First-principles data

Y2Cu4AlGa3 (Amm2, no. 38) by DFT (r2SCAN) -> energy of formation -0.5 eV per atom
Ba2S5O (C2, no. 5) by hybrid DFT (HSE06) -> calculated band gap 2.0 eV
Rb2AgBr3Cl (Amm2, no. 38), selenium incorporated on the chlorine sublattice (Se_Cl), dopant: Se, 12.5% by DFT-PBEsol -> density of states within about 0.4 eV of the Fermi level 0.263 states/eV per atom
NaBa4B3N6 (Im-3m), neutral Ba interstitial, 28-atom cell by hybrid DFT (HSE06) -> calculated widest gap near the Fermi level 1.404 eV, calculated gap between filled and empty levels 0.000 eV
Ta5W6Mo (001) (Immm, no. 71), 13.5 Å slab by HSEsol -> work function 5.0 eV
Ba3HfTi2O9 (P-3m1) by hybrid DFT (HSE06) -> calculated widest gap near the Fermi level 3.702 eV, calculated gap between filled and empty levels 3.702 eV
Mg3ZnO4 (100) (P4/nmm, no. 129), 4.5 Å slab by HISS -> ionization potential 5.3 eV
W3CrB4 (100) (Imm2, no. 44), 7.7 Å slab by DFT-PBEsol -> work function 4.7 eV
AgPbTeF (P4/nmm) by DFT (r2SCAN) -> volume 23 Å³ per atom
MgHgZn2S4 (I-42m), Cu substituting for Hg, 1 in 4 by DFT-PBEsol -> substitution energy 0.6 eV
CuO (100) (I4/m, no. 87), 10.3 Å slab by WC (remark: doubtful: it includes the strain energy of another functional's geometry) -> surface energy 0.7 J/m²
ScIn2GaN4 (R3m, no. 160), cadmium incorporated on the indium sublattice (Cd_In) (site 2 of 2), 1 out of 8 by r2SCAN+rVV10 -> substitution energy 1.8 eV